Al(CH$_3$)$_3$ adsorbed on a (321) molybdenum surface already carrying 1.8 acetylacetonate groups per square nanometer, 1.67 nm² cell, acac: acetylacetonate
functional: rev-vdW-DF2
remark: an adsorbed state may be short-lived; it may split as it lands; the layer has a lower arrangement that the search missed
adsorbate net charge from Bader charge analysis: -0.32 e
work-function difference between the surface with and without the adsorbate: -0.02 eV
top harmonic vibrational frequency of the adsorbed species: 3023 1/cm

Si3H8 adsorbed on Si-terminated CoSi2(111) precovered with 2.7 Me-amd per nm², 1.49 nm² cell, Me-amd: N,N'-dimethylacetamidinate
functional: rev-vdW-DF2
remark: the layer has a lower arrangement that the search missed
adsorbate net charge from Bader charge analysis: 0.00 e
work-function difference between the surface with and without the adsorbate: 0.24 eV
top harmonic vibrational frequency of the adsorbed species: 2153 1/cm

CH$_3$CHI_ad on the ruthenium (0001) facet already bearing Cp ligands at a surface density of 1.9 nm⁻², slab area 1.59 × 10⁻¹⁴ cm² per cell
functional: rev-vdW-DF2
remark: an adsorbed state may be short-lived
adsorbate net charge from Bader charge analysis: -0.12 e
work-function difference between the surface with and without the adsorbate: 0.03 eV
top harmonic vibrational frequency of the adsorbed species: 3030 1/cm

BCl$_3$ on the fluorinated rutile GeO$_2$(110) surface carrying 5.6 terminal and 5.6 bridging F atoms per nm², not dissociated, surface concentration 0.93E14 cm-2
functional: r2SCAN+rVV10
remark: at best metastable, as a reacted form is lower in r2SCAN+rVV10
Q$_{Bader}$(adsorbate), net: 0.03 e
adsorption-induced vacuum level shift: -0.03 eV

SiHCl3 adsorbed on Si-terminated Mo3Si(110) precovered with 7.4 Br per nm², 1.35 nm² cell
functional: rev-vdW-DF2
adsorbate net charge from Bader charge analysis: -0.01 e
work-function difference between the surface with and without the adsorbate: 0.15 eV
top harmonic vibrational frequency of the adsorbed species: 2246 1/cm

SiH$_3$SiH$_2$ adsorbate on Rh(111) predosed with 1.3 hfac per square nanometre, 1.57 nm² cell, hfac: hexafluoroacetylacetonate
functional: rev-vdW-DF2
adsorbate net charge from Bader charge analysis: 0.87 e
work-function difference between the surface with and without the adsorbate: -0.35 eV
top harmonic vibrational frequency of the adsorbed species: 2184 1/cm

SiH3CH3 adsorbed on Si-terminated tetragonal MoSi2(112) precovered with 4.0 N(CH3)2 per nm², 1.24 nm² cell
functional: rev-vdW-DF2
adsorbate net charge from Bader charge analysis: 0.00 e
work-function difference between the surface with and without the adsorbate: -0.08 eV
top harmonic vibrational frequency of the adsorbed species: 3026 1/cm

Al/Cu-terminated θ-CuAl$_2$(101) with adsorbed cyclo[CCH$_2$CHCHCHCH$_2$CH$_2$CH]
functional: rev-vdW-DF2
adsorbate net charge from Bader charge analysis: -1.38 e
change in work function due to adsorption of one adsorbate per 1.41 nm²: -0.49 eV
top harmonic vibrational frequency of the adsorbed species: 3020 1/cm

BuSH adsorbed on bare monoclinic HfO2(-111), not dissociated, surface concentration 0.76E14 cm-2
functional: r2SCAN+rVV10
Q$_{Bader}$(adsorbate), net: 0.04 e
adsorption-induced vacuum level shift: -0.34 eV

NO on hydroxylated w-ZnO(0001) with 5.6 bridge-bonded OH per nm², not dissociated, surface concentration 0.92E14 cm-2
functional: r2SCAN+rVV10
remark: a self-trapped state could be lower; the gap nearly closes, so it's sensitive to the cell and method; the slab has an unscreened polarization field; a bond of the surface opens
Q$_{Bader}$(adsorbate), net: -0.09 e
adsorption-induced vacuum level shift: 0.59 eV
magnitude of the net Hirshfeld spin moment on the adsorbate: 0.01 μ_B

HCl adsorbed on Si-terminated MnP-type RhSi(011) (axes b < a < c) precovered with 8.8 Cl per nm², 1.58 nm² cell
functional: rev-vdW-DF2
adsorbate net charge from Bader charge analysis: 0.05 e
work-function difference between the surface with and without the adsorbate: -0.09 eV
top harmonic vibrational frequency of the adsorbed species: 2054 1/cm

Al(CH$_3$)$_2$ on Al/Sc-terminated Al$_3$Sc(111) with preadsorbed Cp (3.0 nm⁻²), slab area 2.03 × 10⁻¹⁴ cm² per cell
functional: rev-vdW-DF2
remark: the surface itself rearranges; may include a further rebuilding of the surface
adsorbate net charge from Bader charge analysis: -0.19 e
work-function difference between the surface with and without the adsorbate: 0.03 eV
top harmonic vibrational frequency of the adsorbed species: 3063 1/cm

octafluorocyclobutane adsorbed on hydroxylated β-Ga2O3(010), with 5.8 terminal OH and 5.8 bridging OH per nm², not dissociated, surface concentration 0.73E14 cm-2
functional: r2SCAN+rVV10
Q$_{Bader}$(adsorbate), net: -0.04 e
adsorption-induced vacuum level shift: -0.01 eV

IrCl(CO)3 adsorbed on Ir(111) precovered with 5.8 CO per nm², 1.03 nm² cell
functional: rev-vdW-DF2
remark: the layer rearranges into a higher form than its reference, and a lower one may exist
adsorbate net charge from Bader charge analysis: -0.41 e
work-function difference between the surface with and without the adsorbate: 0.11 eV
top harmonic vibrational frequency of the adsorbed species: 2033 1/cm

Ni(CO)$_4$ adsorbate on delta-Ni$_2$Si(100) indexed with b < a < c, Ni termination, precovered with I at 4.8 nm⁻², slab area 1.05 × 10⁻¹⁴ cm² per cell
functional: rev-vdW-DF2
remark: the layer rearranges into a higher form than its reference, and a lower one may exist; it may split as it lands
adsorbate net charge from Bader charge analysis: -0.66 e
work-function difference between the surface with and without the adsorbate: 0.25 eV
top harmonic vibrational frequency of the adsorbed species: 2072 1/cm

SiI2 adsorbed on Ru/Si-terminated CsCl-type RuSi(110) precovered with 14.4 F per nm², 0.97 nm² cell
functional: rev-vdW-DF2
remark: the surface itself rearranges; the layer rearranges into a lower form than its reference; an adsorbed state may be short-lived; the layer has a lower arrangement that the search missed; the search may have missed a lower arrangement of the layer; may include a further rebuilding of the surface; the layer is metastable
adsorbate net charge from Bader charge analysis: 0.57 e
work-function difference between the surface with and without the adsorbate: -0.83 eV
top harmonic vibrational frequency of the adsorbed species: 422 1/cm